Computed values

At the r²SCAN+SOC level, holes in SnSr4Te5 in I4/mmm (remark: The undoped crystal's own electrons and holes change the coefficient by 10 μV/K or more up to 10¹⁸ per cm³ at 900 K, and the second set's often at heavier doping and lower temperature too. Those values hang on the gap, and on giving electrons and holes the same relaxation time. r2SCAN usually makes a gap too narrow. HSE06 gives these bands a gap of 1.08 eV) shows a Seebeck coefficient at 600 K and a carrier concentration of 1e+18 cm⁻³ of 463 uV/K, a Seebeck coefficient at 600 K and a carrier concentration of 1e+19 cm⁻³ of 266 uV/K, a Seebeck coefficient at 600 K and a carrier concentration of 1e+20 cm⁻³ of 101 uV/K and a Seebeck coefficient at 600 K and a carrier concentration of 1e+21 cm⁻³ of 57 uV/K. According to HSE06+SOC, holes in Al2La6GeS14 in P3 has a Seebeck coefficient at 600 K and a carrier concentration of 1e+18 cm⁻³ of 606 uV/K, a Seebeck coefficient at 600 K and a carrier concentration of 1e+19 cm⁻³ of 409 uV/K, a Seebeck coefficient at 600 K and a carrier concentration of 1e+20 cm⁻³ of 224 uV/K and a Seebeck coefficient at 600 K and a carrier concentration of 1e+21 cm⁻³ of 79 uV/K. At the r²SCAN+SOC level, free carriers (electrons) in AlZn2AsO6 in C2/c shows a Seebeck coefficient at 600 K and a carrier concentration of 1e+18 cm⁻³ of -436 uV/K, a Seebeck coefficient at 600 K and a carrier concentration of 1e+19 cm⁻³ of -244 uV/K and a Seebeck coefficient at 600 K and a carrier concentration of 1e+20 cm⁻³ of -88 uV/K. At the r²SCAN+SOC level, free carriers (electrons) in In2Zn2S5 in R3m (remark: The undoped crystal's own electrons and holes change the coefficient by 10 μV/K or more up to 10¹⁸ per cm³ at 600 K and up to 10¹⁹ at 900 K, and the second set's often at heavier doping and lower temperature too. Those values hang on the gap, and on giving electrons and holes the same relaxation time. r2SCAN usually makes a gap too narrow. HSE06 gives these bands a gap of 0.85 eV) shows a Seebeck coefficient at 600 K and a carrier concentration of 1e+18 cm⁻³ of -268 uV/K, a Seebeck coefficient at 600 K and a carrier concentration of 1e+19 cm⁻³ of -188 uV/K and a Seebeck coefficient at 600 K and a carrier concentration of 1e+20 cm⁻³ of -64 uV/K. At the r²SCAN+SOC level, electrons in KTiPSe5 in C2/m (remark: The undoped crystal's own electrons and holes change the coefficient by 10 μV/K or more up to 10¹⁹ per cm³ at 900 K, and the second set's often at heavier doping and lower temperature too. Those values hang on the gap, and on giving electrons and holes the same relaxation time. r2SCAN usually makes a gap too narrow. HSE06 gives these bands a gap of 1.63 eV) shows a Seebeck coefficient at 600 K and a carrier concentration of 1e+18 cm⁻³ of -676 uV/K, a Seebeck coefficient at 600 K and a carrier concentration of 1e+19 cm⁻³ of -478 uV/K, a Seebeck coefficient at 600 K and a carrier concentration of 1e+20 cm⁻³ of -279 uV/K and a Seebeck coefficient at 600 K and a carrier concentration of 1e+21 cm⁻³ of -74 uV/K. According to HSE06+SOC, holes in AgNO2 in Imm2 has a Seebeck coefficient at 600 K and a carrier concentration of 1e+18 cm⁻³ of 743 uV/K, a Seebeck coefficient at 600 K and a carrier concentration of 1e+19 cm⁻³ of 545 uV/K, a Seebeck coefficient at 600 K and a carrier concentration of 1e+20 cm⁻³ of 349 uV/K and a Seebeck coefficient at 600 K and a carrier concentration of 1e+21 cm⁻³ of 172 uV/K. According to HSE06+SOC, free carriers (electrons) in GaLaSr2O5 in Fmmm has a Seebeck coefficient at 600 K and a carrier concentration of 1e+18 cm⁻³ of -704 uV/K, a Seebeck coefficient at 600 K and a carrier concentration of 1e+19 cm⁻³ of -506 uV/K, a Seebeck coefficient at 600 K and a carrier concentration of 1e+20 cm⁻³ of -309 uV/K and a Seebeck coefficient at 600 K and a carrier concentration of 1e+21 cm⁻³ of -117 uV/K. At the r²SCAN+SOC level, electrons in Bi2MgS4 in C2/m shows a Seebeck coefficient at 600 K and a carrier concentration of 1e+18 cm⁻³ of -616 uV/K, a Seebeck coefficient at 600 K and a carrier concentration of 1e+19 cm⁻³ of -418 uV/K, a Seebeck coefficient at 600 K and a carrier concentration of 1e+20 cm⁻³ of -219 uV/K and a Seebeck coefficient at 600 K and a carrier concentration of 1e+21 cm⁻³ of -48 uV/K. At the HSE06+SOC level, free carriers (electrons) in Ni3Ta2S8 in Pbam shows a Seebeck coefficient at 600 K and a carrier concentration of 1e+18 cm⁻³ of -637 uV/K, a Seebeck coefficient at 600 K and a carrier concentration of 1e+19 cm⁻³ of -440 uV/K, a Seebeck coefficient at 600 K and a carrier concentration of 1e+20 cm⁻³ of -246 uV/K and a Seebeck coefficient at 600 K and a carrier concentration of 1e+21 cm⁻³ of -69 uV/K. According to HSE06+SOC, holes in ordered Mg0.5Zn0.5O in R-3m has a Seebeck coefficient at 600 K and a carrier concentration of 1e+18 cm⁻³ of 847 uV/K, a Seebeck coefficient at 600 K and a carrier concentration of 1e+19 cm⁻³ of 649 uV/K, a Seebeck coefficient at 600 K and a carrier concentration of 1e+20 cm⁻³ of 453 uV/K and a Seebeck coefficient at 600 K and a carrier concentration of 1e+21 cm⁻³ of 269 uV/K. At the HSE06+SOC level, free carriers (electrons) in Au2SrGeSe4 in I222 shows a Seebeck coefficient at 600 K and a carrier concentration of 1e+18 cm⁻³ of -517 uV/K, a Seebeck coefficient at 600 K and a carrier concentration of 1e+19 cm⁻³ of -322 uV/K, a Seebeck coefficient at 600 K and a carrier concentration of 1e+20 cm⁻³ of -147 uV/K and a Seebeck coefficient at 600 K and a carrier concentration of 1e+21 cm⁻³ of -69 uV/K. At the r²SCAN+SOC level, free carriers (electrons) in Y2O2CN2 in P-3m1 shows a Seebeck coefficient at 600 K and a carrier concentration of 1e+18 cm⁻³ of -578 uV/K, a Seebeck coefficient at 600 K and a carrier concentration of 1e+19 cm⁻³ of -381 uV/K, a Seebeck coefficient at 600 K and a carrier concentration of 1e+20 cm⁻³ of -200 uV/K and a Seebeck coefficient at 600 K and a carrier concentration of 1e+21 cm⁻³ of -97 uV/K. According to r²SCAN+SOC, free carriers (electrons) in vlodavetsite (Ca2Al(SO4)2ClF2·4H2O) has a Seebeck coefficient at 600 K and a carrier concentration of 1e+18 cm⁻³ of -498 uV/K, a Seebeck coefficient at 600 K and a carrier concentration of 1e+19 cm⁻³ of -302 uV/K and a Seebeck coefficient at 600 K and a carrier concentration of 1e+20 cm⁻³ of -127 uV/K. At the r²SCAN+SOC level, free carriers (electrons) in CdMg2SeS2 in Cmc21 shows a Seebeck coefficient at 600 K and a carrier concentration of 1e+18 cm⁻³ of -405 uV/K, a Seebeck coefficient at 600 K and a carrier concentration of 1e+19 cm⁻³ of -215 uV/K and a Seebeck coefficient at 600 K and a carrier concentration of 1e+20 cm⁻³ of -72 uV/K. According to r²SCAN+SOC, free carriers (electrons) in CsHS2O7 in P-1 has a Seebeck coefficient at 600 K and a carrier concentration of 1e+18 cm⁻³ of -515 uV/K, a Seebeck coefficient at 600 K and a carrier concentration of 1e+19 cm⁻³ of -319 uV/K and a Seebeck coefficient at 600 K and a carrier concentration of 1e+20 cm⁻³ of -141 uV/K. At the HSE06+SOC level, free carriers (electrons) in thortveitite-type Ca2As2O7 shows a Seebeck coefficient at 600 K and a carrier concentration of 1e+18 cm⁻³ of -498 uV/K, a Seebeck coefficient at 600 K and a carrier concentration of 1e+19 cm⁻³ of -302 uV/K and a Seebeck coefficient at 600 K and a carrier concentration of 1e+20 cm⁻³ of -128 uV/K.